At the r2SCAN+rVV10 level, Zn2TeSe (P-4m2) shows a ΔEf of -0.66 eV/atom.
At the DFT (r2SCAN) level, the (101) surface of BaFe2P2 (I4/mmm) (ending in half a plane of Ba over Fe) shows a surface energy σ of 1.06 J/m2.
At the DFT (r2SCAN) level, a (100)-oriented monoclinic Rh2CrSe4 surface (C2/m) (a half layer of Cr termination above 2 Se) shows a surface energy σ of 0.65 J/m2.
At the r2SCAN+rVV10 with HSE06 band edges level, C on P's site in Sr2AlGeP (P21/m) (in the growth that favours it most) shows a formation energy for EF in the middle of the band gap of 1.66 eV.
According to DFT (r2SCAN), the (10-14) surface of Sr2RhRuO6 (R-3) (ending in half a plane of O over half a plane of O and Sr2RhRuO2) has a work function of 5.11 eV.
At the hybrid DFT (HSE06) level, Ga on the Zr site (GaZr) in baddeleyite (ZrO2) (remark: shallow levels aren't counted) shows a lowest stable net charge of -1 e.
At the r2SCAN with HSE06 band edges level, F on the S site (FS) in orthorhombic Ag3PS4 (Pmn2_1) (site 4b at 0.22 0.66 0.57) shows a trap level Et − Ev (+1/-1) of 1.58 eV and a trap depth Ec − Et (+1/-1) of 0.66 eV.
According to DFT (r2SCAN), a (010)-oriented monoclinic RhCuSr3O6 surface (C2/c) (Sr2O2 termination above Sr) has an isotropic surface stress f (tensile positive) of 1.9 N/m.
At the r2SCAN+rVV10 with HSE06 band edges level, Zn vacancy in Cd4ZnSe5 (R3m) shows a trap level Et − Ev (+2/0) of 0.28 eV, a trap depth Ec − Et (+2/0) of 1.29 eV, a trap level Et − Ev (-1/-2) of 0.83 eV and a trap depth Ec − Et (-1/-2) of 0.74 eV.
According to r2SCAN+rVV10 with HSE06 band edges, Ti on Hf's site in Hf2TiS6 (C2/m) (in the growth that favours it most) has a formation energy for EF in the middle of the band gap of 0.14 eV.
At the DFT (r2SCAN) level, a self-trapped electron polaron in tetragonal TaAlO4 (I4_1md) shows a self-trapping energy of 0.26 eV, an Ec − Et of 1.22 eV, a strain energy of the distorted lattice of 0.96 eV and a hopping barrier of 0.17 eV.
According to DFT (r2SCAN), a (010)-oriented orthorhombic Nb2BaO6 surface (C222_1) (4 O termination above 2 O) has a surface energy σ of 0.99 J/m2.
At the DFT (r2SCAN) level, a (120)-oriented tetragonal Co5V4Sb5 surface (I-4) (Co5V4Sb5 termination above Co5V4Sb5) shows a vertical relaxation of surface vanadium (negative towards the centre of the slab) of -0.18 Å.
According to DFT (r2SCAN), a neutral missing Bi atom (VBi) in orthorhombic Bi2SiO5 (Cmc2_1) (Bi-rich) has an unrelaxed defect formation energy of 8.96 eV and a total magnetic moment change ΔM of 1 Bohr magnetons.
According to DFT (r2SCAN), a (010)-oriented orthorhombic Al10Ge2O19 surface (Cmc2_1) (AlO2 termination above Al, from the bulk band edges) has a VBM depth below vacuum of 7.85 eV.
According to DFT (r2SCAN), a (110)-oriented orthorhombic BeZnSe2 surface (Pna2_1) (BeSe termination above BeSe, from the bulk band edges) has a CBM depth below vacuum of 2.92 eV.
According to hybrid DFT (HSE06), the (001) surface of SrAl2O4 (C2) (ending in Sr over O, from the bulk band edges) has a CBM depth below vacuum of 1.12 eV.
At the DFT (r2SCAN) level, a (0001)-oriented alpha-B6O surface (3 B termination above 3 B, from the bulk band edges) shows a CBM depth below vacuum of 5.28 eV.
According to r2SCAN+rVV10, a (100)-oriented monoclinic KC6HO4Cl2·2H2O surface (P2_1/c) (a half layer of H termination above O) has a surface energy σ of 0.21 J/m2.
According to r2SCAN with HSE06 band edges, interstitial Zn in smithsonite (ZnCO3) (R-3c) (remark: further charges may be stable) has a no. of unpaired e⁻ (charge +2) of 0.00, a no. of unpaired e⁻ (charge +1) of 1 and a no. of unpaired e⁻ (charge 0) of 0.00.
According to DD-RSH-CAM, Mn on the Mg site (MnMg) in monoclinic MgN2H6Cl2 (C2/m) (remark: further charges may be stable; The perfect crystal gains by a distortion that a defect or a carrier set off in another calculation, so it is probably unstable at 0 K, and these numbers are for the undistorted form) has a trap level Et − Ev (+2/+1) of 0.09 eV, a trap depth Ec − Et (+2/+1) of 8.58 eV, a trap level Et − Ev (+1/0) of 2.12 eV and a donor ionization energy (+1/0) of 6.55 eV.
According to DFT (r2SCAN), a (101)-oriented tetragonal Pt2Ni surface (I4/mmm) (Pt termination above Pt and, on the other side, Ni termination above Pt) has a mean surface energy γ of 2.09 J/m2 and an azimuthally averaged mean surface stress (tensile > 0) of 1.9 N/m.
According to r2SCAN+U, a random substitutional alloy of CaV0.25Rh0.75O3 (Pnma) has a ΔEf of -2.24 eV/atom.
At the hybrid DFT (HSE06) level, Al on Zr's site next to Y on Hf's site in HfZrO4 (Pc) (an ordered alloy) (remark: the host may rearrange around Al_Zr–Y_Hf(+1)) shows a trap level Et − Ev (+1/0) of 0.53 eV and a donor ionization energy (+1/0) of 5.05 eV.
According to r2SCAN with HSE06 band edges, Co on the Mg site (CoMg) in monoclinic MgCu2SiSe3S (Cm) has an acceptor ionization energy (0/-1) of 1.52 eV and a trap depth Ec − Et (0/-1) of 0.70 eV.
At the DFT (r2SCAN) level, Al on Hf's site next to Y on Hf's site in HfO2 (Pca21) (remark: the host may rearrange around Al_Hf–Y_Hf(+1); the host may rearrange around Al_Hf(+1)) shows an Eb (Al_{Hf}^{+1} + Y_{Hf}^{0} → (Al_{Hf}-Y_{Hf})^{+1}, energy released on pairing) of 0.92 eV.
At the hybrid DFT (HSE06) level, the C-C pair (CAl–CO) in alpha-Al2O3 (R-3c) (remark: the host may rearrange around C_Al–C_O(+7); C_Al–C_O(+7) may not be converged; a level of C_Al–C_O may be missing) shows a metastable trap level Et − Ev (+7/+6) of 3.07 eV and a metastable trap depth Ec − Et (+7/+6) of 5.04 eV.
At the r2SCAN+rVV10 level, a self-trapped hole polaron in monoclinic AgK2As3Se6 (P2_1/c) shows a self-trapping energy of 0.13 eV, an energy level above the valence band maximum of 0.32 eV and a strain energy of the distorted lattice of 0.19 eV.
According to hybrid DFT (HSE06), the (100) surface of CoCr2Se4 (C2/m) (ending in Cr over Se, from the bulk band edges) has a VBM depth below vacuum of 6.93 eV.
At the DFT (r2SCAN) level, the Al-Y pair (AlTi–YTi) in anatase TiO2 shows a trap level Et − Ev (0/-2) of 0.47 eV.
According to r2SCAN with HSE06 band edges, a missing Sr atom (VSr) in monoclinic SrSi7N10 (Pc) (in the growth that favours it most) has a formation energy for EF in the middle of the band gap of 2.55 eV.
At the DFT (r2SCAN) level, the (10-11) surface of Ti4CrC5 (R-3m) (ending in half a plane of C over Ti, C, Ti, C and Cr) shows a site-projected magnetic moment of the outermost Cr atoms of 1.16 Bohr magnetons.